Simulation summary

ωB97M-V/SMD//B3LYP-D4 gives the reaction in water of the H2PO4⁻ anion with the silicon nitride model compound Si(NHSiH3)F2-NHSiH3 to break the Si–N bond (3 additional explicit water molecules, 1 M etchant, associative mechanism) (remark: this method missed its lab check) an electronic energy of the reactant complex relative to the isolated reactants of -34.7 kJ/mol, an electronic energy of the first transition state (Si-O bond formation) relative to the separated reactants of -26.8 kJ/mol, an electronic energy of intermediate 1 (adduct) referenced to the infinitely separated reactants of -69.8 kJ/mol, an electronic energy change from the isolated reactants to transition state 2 (2 transfers of hydrogen) of -37.3 kJ/mol, an INT2 (adduct) electronic energy relative to infinitely separated reactants of -76.1 kJ/mol and a third-step (Si–N bond scission) transition-state electronic energy relative to the reactants at infinite separation of -52.8 kJ/mol.